orthorhombic Ta4VW in #47, 2/2 superlattice
functional: DFT (r2SCAN)
volume: 16.9 Å^3/atom

tetragonal Zr4Ta2BiSb in #123, 2/2 superlattice
functional: DFT (r2SCAN)
volume: 21.5 Å^3/atom